Computed values

gaseous SbMe2(OSiMe3)⁺, doublet, cation of: dimethyl(trimethylsiloxo)antimony
functional: ωB97X-D3(BJ)
Sb–C interatomic distance (central atom to ligand): 2.110 Å
Sb–O distance: 1.876 Å
C–Sb–C interatomic angle: 110 degrees
narrowest C–Sb–O angle: 102 degrees
largest ∠C–Sb–O: 107 degrees